Computed values

r2SCAN+U and HSE06 gives FO2W (C2/c, monoclinic) a low-frequency dielectric constant of 24.0.
r2SCAN+rVV10 and PBEsol+U predicts that Ba2Cu2USe5 (C2/m) has a low-frequency dielectric constant of 15.1.